Task: estimate the LAK on r²SCAN geometries result for a Zn atom (bonded to 3 O and 1 H; to 4 O without the defect; 1.74 Å from the defect) at interstitial H (charge -1; as H on metal; nearest metals Ga at 1.7 Å, Zn at 1.7 Å, Ga at 3.0 Å, In at 3.3 Å and Ga at 3.4 Å) in a-InGaZnO4 (remark: such values missed their lab check; a learned potential made the glass; the structure isn't a minimum in HSE06; usually not the lowest form at this charge).
Answer: ⁶⁷Zn NQCC (C_Q) -18.8 MHz